First-principles data

PBEsol+DMFT predicts that Sc₂TiN₂ [No. 166] has a maximum PM-phase persistent d-shell moment of 0.065 μ_B, a max. instantaneous d moment of 1.418 μ_B and a quasiparticle mass renormalisation of 1.039.
PBEsol+DMFT gives Ca₂NiIn [No. 123] a maximum PM-phase persistent d-shell moment of 0.151 μ_B, a max. instantaneous d moment of 0.908 μ_B and a quasiparticle mass renormalisation of 1.210.
PBEsol+DMFT predicts that D019 Fe₃Sn [No. 194] (uniaxial strain ∥ [11̄00]: +0.5%) has a maximum PM-phase persistent d-shell moment of 1.913 μ_B, a max. instantaneous d moment of 2.394 μ_B and a quasiparticle mass renormalisation of 5.155.
PBEsol+DMFT predicts that HfTaTiSi₆ [No. 3] has a maximum PM-phase persistent d-shell moment of 0.041 μ_B, a max. instantaneous d moment of 1.622 μ_B and a quasiparticle mass renormalisation of 1.039.
PBEsol+DMFT predicts that La₂Co₄Ge₃As [No. 38] (in the La₂Co₄Sb₃As lattice) has a maximum PM-phase persistent d-shell moment of 0.539 μ_B, a max. instantaneous d moment of 1.495 μ_B and a quasiparticle mass renormalisation of 1.881.
PBEsol+DMFT gives Cr₂RhAu₅ [No. 139] a maximum PM-phase persistent d-shell moment of 4.364 μ_B and a max. instantaneous d moment of 4.445 μ_B.
PBEsol+DMFT predicts that TiZr₄ [No. 166] has a maximum PM-phase persistent d-shell moment of 0.507 μ_B, a max. instantaneous d moment of 1.709 μ_B and a quasiparticle mass renormalisation of 1.129.
PBEsol+DMFT predicts that Ba₂Co₃IrAs₄ [No. 21] has a maximum PM-phase persistent d-shell moment of 0.324 μ_B, a max. instantaneous d moment of 1.446 μ_B and a quasiparticle mass renormalisation of 1.380.